{"formula": "BaPbMgF6", "sg": "Cmcm", "xc": "HSE06", "mean distance from Pb to its 12 nearest neighbours [Å]": 2.896}
{"formula": "PbSn₃Ti₁₂", "sg": "Imm2", "xc": "r2SCAN", "mean distance from Pb to its 12 nearest neighbours [Å]": 2.967}